First-principles data

Task: estimate the B2GP-PLYP-D3(BJ)//ωB97X-D3(BJ) result for the gas-phase dissociative electron attachment e⁻ + Ir(EtCp)(CO)2 → Ir(EtCp)(CO)⁻ + CO (remark: not checked against measurements).
Answer: thermochemical reaction threshold ΔE(0 K) 1.43 eV

Task: estimate the RPBE//rev-vdW-DF2 result for the reaction Rh(cod)(Cp)* → Rh(cyclo[CCHCHCHCH])(cod)* + H* on Rh(111) precovered with 1.3 (Cp) per nm² (1.57 nm² cell, cod: 1,5-cyclooctadiene).
Answer: transition-state destabilization relative to the clean surface, both energies referenced to the gas (positive = less stable) 0.23 eV